First-principles data

When the reaction SiCl2(g) + Cl* → SiCl3* (insertion in a surface bond) at a surface Si atom on Cl-terminated Si(110) (surface cell area 1.25 nm²) is calculated with ωB97M-V//r2SCAN+rVV10 (remark: not checked against measurements; includes the strain of a crowded layer), the adsorption energy before reaction, E(adsorbed) − E(separated) is -0.38 eV and the overall reaction energy, from the separated reactants to the product is -0.77 eV.

When the etch step (*O)2SiF2 + CH3F(g) → (*O)SiF3 + *OCH3 (CH3F breaking the Si-O back bond; once the site has reacted with 1 HF) on α-cristobalite SiO2(101) with 4.9 F per nm² (1.63 nm² cell) is calculated with HSE06-D3(BJ)//r2SCAN+rVV10 with a CCSD(T) cluster correction (remark: not checked against measurements), the E_ads = E(surface + reactant) − E(surface) − E(reactant) is -0.24 eV and the energy of the product state with respect to the non-interacting reactants is -0.29 eV.

When the reaction SiHCl3(g) → SiHCl2* + Cl* (dissociative adsorption) at the two atoms of one dimer (bare Ge and bare Ge) on H-passivated Si₀.₅Ge₀.₅(001)-2×1, except at the reaction site, pseudomorphic to Si with −2.0% in-plane strain (surface cell area 2.36 nm²) is calculated with HSE06-D3(BJ)//r2SCAN+rVV10 with a ωB97M-V cluster correction (remark: not checked against measurements; one random arrangement of the alloy), the adsorption energy before reaction, E(adsorbed) − E(separated) is -0.59 eV and the overall reaction energy, from the separated reactants to the product is -1.75 eV.

When the reaction SiH4(g) + Cl* → H* + SiH3Cl(g) (exchange with a surface group; the two bonds swap partners) at a surface Ge atom on Cl-covered Ge(001)-2×1 (2.56 nm² cell) is calculated with RPBE//r2SCAN+rVV10 (remark: not checked against measurements), the adsorption energy before reaction, E(adsorbed) − E(separated) is 0.32 eV, the overall reaction energy, from separated reactants to separated products is -0.33 eV, the product-complex energy relative to the separated reactants (products adsorbed, not yet desorbed) is 0.46 eV and the E_des of the gaseous product is -0.79 eV.

When the etch step (*N)2(*NH)SiF + H2O(g) → (*N)(*NH)SiF(OH) + *NH (H2O breaking the Si-N back bond (to *N)) on β-Si₃N₄(0001) with surface densities of 6.0 NH₂/nm² and 6.0 NH/nm² (surface unit cell of 1.50 nm²) is calculated with rev-vdW-DF2//r2SCAN+rVV10 (remark: not checked against measurements), the E_ads of the reactant prior to reaction (more negative = stronger binding) is -0.40 eV, the reaction energy ΔEr from the isolated reactants to the product is 0.40 eV and the ΔE_rxn (separated reactants → product, most favourable site found) is -0.08 eV.

We ran rev-vdW-DF2//r2SCAN+rVV10 on the ligand transfer F* + Hacac → acac* + HF, which hands acac to a top Y atom (originally bonded to 8 F) on YF3(010) (1.66 nm² cell) (remark: not checked against measurements) and found that its E_ads of the reactant prior to reaction (more negative = stronger binding) is -1.08 eV, its net reaction energy including product desorption, relative to the separated reactants is 0.06 eV, its final-state energy before desorption, relative to the separated reactants is -0.75 eV and its desorption energy (E_des) of the gas-phase product is 0.81 eV.

We ran HSE06-D3(BJ)//r2SCAN+rVV10 on the reaction O-H* + Ta(NtBu)(NEt2)3 → O-Ta(NtBu)(NEt2)2* + HNEt2 (first ligand exchange) on hydroxylated monoclinic HfO2(-111), with 2.3 terminal OH and 2.3 bridging OH per nm² (1.31 nm² cell) (remark: not checked against measurements) and found that its adsorption energy before reaction, E(adsorbed) − E(separated) is -2.15 eV, its overall reaction energy, from separated reactants to separated products is -0.98 eV, its overall reaction energy at the best site found, separated reactants to separated products is -2.96 eV, its product-complex energy relative to the separated reactants (products adsorbed, not yet desorbed) is -2.07 eV and its E_des of the gaseous product is 1.10 eV.

When the reaction SiH4(g) → SiH3* + H* (dissociative adsorption) at two neighbouring atoms of a step's edge (bare Si and bare Si) on otherwise H-terminated 4H-SiC(000-1) with bilayer steps (surface cell area 2.62 nm²) is calculated with rev-vdW-DF2//r2SCAN+rVV10 (remark: not checked against measurements; a structure isn't fully relaxed; its electronic state is in doubt), the adsorption energy before reaction, E(adsorbed) − E(separated) is -0.27 eV and the overall reaction energy, from the separated reactants to the product is -2.94 eV.

We ran ωB97M-V//r2SCAN+rVV10 on the ligand transfer F* + SiBr4 → Br* + SiFBr3, which hands Br to a top La atom (originally bonded to 9 F) on LaF3(0001) (1.33 nm² cell) (remark: not checked against measurements) and found that its E_ads of the reactant prior to reaction (more negative = stronger binding) is -0.71 eV, its net reaction energy including product desorption, relative to the separated reactants is -0.83 eV, its final-state energy before desorption, relative to the separated reactants is -1.55 eV and its desorption energy (E_des) of the gas-phase product is 0.72 eV.

We ran HSE06-D3(BJ)//r2SCAN+rVV10 on the ligand transfer F* + SiCl4 → Cl* + SiFCl3, which hands Cl to a top Zr atom (originally bonded to 6 F) on β-ZrF4(100) (1.54 nm² cell) (remark: not checked against measurements) and found that its E_ads of the reactant prior to reaction (more negative = stronger binding) is -0.55 eV, its final-state energy before desorption, relative to the separated reactants is -0.64 eV and its ΔEr between separated reactants and separated products, surface in its lowest-lying structure found is -0.26 eV.

We ran rev-vdW-DF2//r2SCAN+rVV10 on the reaction PH3(g) + H* → PH2* + H2(g) (exchange with a surface group; the two bonds swap partners) at a surface Si atom on H-covered Si0.75Ge0.25(001)-2×1, strained to the lattice of Si (−1.0%) (2.36 nm² cell) (remark: not checked against measurements; one random arrangement of the alloy) and found that its adsorption energy before reaction, E(adsorbed) − E(separated) is -0.20 eV, its overall reaction energy, from separated reactants to separated products is -0.31 eV, its product-complex energy relative to the separated reactants (products adsorbed, not yet desorbed) is -0.35 eV and its E_des of the gaseous product is 0.04 eV.